Computed values

Tb4FeCr3O12 (space group P2/m) by r2SCAN+rVV10 → phonon mean free path at 50% cumulative lattice thermal conductivity at 300 K (BTE, r2SCAN) 37.4 nm, Γ_4ph/Γ_total of heat-carrying phonons at 300 K (r2SCAN, BTE) 6.3 %
Al₅SiAs₄ (space group I4̄) by r2SCAN meta-GGA → bulk elastic modulus 72 GPa
Li2Cu7V3Te12 (space group Cmm2), (110) surface by r2SCAN meta-GGA → surface energy γ 0.51 J m-2
CaGe₂S₂ (space group P3̄m1) by r2SCAN+rVV10 → V/N 22.4 Å^3/atom
AgAlSi₂As₄ (101) surface (space group I4̄2m) by r2SCAN meta-GGA → surface energy γ 0.64 J m-2
β-B2O3 (space group Cmc21), temperature: 300, bands: hse06, carriers: electrons, doping: 19 by phonons at Γ and the response to a field (r2SCAN) → AMSET input static dielectric constant ε_0 6.2, effective polar optical phonon energy 137 meV
AgCuO₂ (space group C2/m) by r2SCAN+U → shear modulus G 18 GPa, Young's modulus 50 GPa
Pd₄Pt₁₆As₅Se₁₁ (001) surface (space group P1) by r2SCAN meta-GGA → surface energy γ 0.79 J m-2
zinc cobaltite (ZnCo₂O₄) (space group P4₁22) by r2SCAN meta-GGA → phonon mean free path at 50% cumulative lattice thermal conductivity at 300 K (BTE, r2SCAN) 218.1 nm, Γ_4ph/Γ_total of heat-carrying phonons at 300 K (r2SCAN, BTE) 4.9 %, ratio of lattice thermal conductivity to coefficient of linear thermal expansion at 300 K (r2SCAN) 2.40 MW/m
TlAlW₂O₈ (space group P3̄m1) by HSE06 hybrid DFT → theoretical VBM–CBM gap 5.86 eV
YZr₆N₈ (100) surface (space group Fm3̄m) by r2SCAN meta-GGA → surface energy γ 1.30 J m-2
LiBe (space group Fd3̄m) by phonons alone in r2SCAN, at 300 K → mean free path of conduction electrons at 300 K with the r2SCAN meta-GGA 9.4 nm
AgAu3Si4P4 (space group P63mc) by r2SCAN meta-GGA → V/N 20.4 Å^3/atom
erbium chloride (ErCl₃) (space group P4₂/mnm) by r2SCAN+rVV10 → theoretical density 4.08 g/cm^3; vs experiment: ErCl3 (C2/m): density = 3.77 g/cm³
(NO)(BF4) (space group Pnma) by r2SCAN+rVV10 → theoretical VBM–CBM gap 3.47 eV
Pt₂ZrO₄ (space group I4₁/a), temperature: 300, grain: 50 by Boltzmann equation in PET-MAD, on a structure that the potential relaxed and DFT didn't → mean LTC in 50 nm grains at 300 K from Boltzmann transport calculations using a machine-learned force field 6.60 W/(m K)
Pb₂HfSe₄ (space group Pbam), temperature: 900, bands: hse06, carriers: electrons, doping: 19 by perturbation theory (r2SCAN) → electronic dielectric constant supplied to AMSET 10.4
MgSi₁₀C₁₀ (011̄2) surface (space group R3m) by r2SCAN meta-GGA (remark: may be polar) → surface energy γ 3.36 J m-2
ZnB₄N₄ (space group P3̄m1) by r2SCAN+rVV10 → photon-energy span of the optically clear window above the lowest-lying plasmon mode 0.91 eV, width of the energy window where the principal components of Re ε differ in sign 1.07 eV, C* value in CIELAB colour space 15, L* 45, a* (+ red, − green) -5, b* -15
In₂(PCl₃)(PF₆)₂ (space group R3) by HSE06 hybrid DFT → theoretical VBM–CBM gap 5.31 eV
Pt₃IrS₈ (space group P2/m) by r2SCAN meta-GGA → theoretical density 7.43 g/cm^3, signed distance to the hull of all other phases (positive above) 22 meV atom⁻¹, cohesive energy E_c 4.43 eV/atom
zinc-blende ZnS (space group F4̄3m), non-spin-polarized by r2SCAN+rVV10 → theoretical density 4.18 g/cm^3, cohesive energy E_c 3.35 eV/atom; vs experiment: ZnS (sphalerite, F-43m): density = 4.088 g/cm³ (at STP); ZnS (zinc blende, F-43m): cohesive energy = 609 kJ/mol
Mg12Se2S21 (space group P3) by DFT (PBEsol) → net spin moment 0.00 Bohr magnetons per atom
melilite-type Na₂LiBe₂F₇ (001) surface by r2SCAN meta-GGA → surface energy γ 0.45 J m-2
Sr₆V₅C₅F₁₂ (space group P4̄m2) by r2SCAN meta-GGA → formation enthalpy -2.85 eV/atom
GdTaON₂ (space group Pna2₁) by r2SCAN meta-GGA → net spin moment 0.00 Bohr magnetons per atom
BiGeSbO₆ (space group P312) by vdW-DF-cx → theoretical E_g (direct) 2.90 eV
CaVO₂ (space group R3̄m) by r2SCAN+U → largest atomic magnetic moment 2.20 μB, saturation magnetization 0.00 T, energy of the lowest non-ferromagnetic order relative to the ferromagnetic state -129 meV per magnetic atom
tricopper antimonide (Cu₃Sb) (space group P6₃/mmc) by r2SCAN meta-GGA → shear modulus G 17 GPa, Young's modulus 50 GPa
Ca₃Mg₂Al₄Si₄P₂ (space group C2/m) by revTPSS → theoretical VBM–CBM gap 0.09 eV
K5Sr2O2 (space group P4/mmm) by r2SCAN meta-GGA → reflectivity at 58.4 nm (TDDFT) 0.80 %, reflectivity at 30.4 nm (TDDFT) 0.30 %, TD-DFT optical penetration depth δ_p at λ = 58.4 nm 30.1 nm, TD-DFT optical penetration depth δ_p at λ = 30.4 nm 58.1 nm
GaAlN₂ (space group R3m), temperature: 300, grain: 20 by r2SCAN meta-GGA → r2SCAN BTE lattice thermal conductivity along c at 300 K 77.14 W/(m K)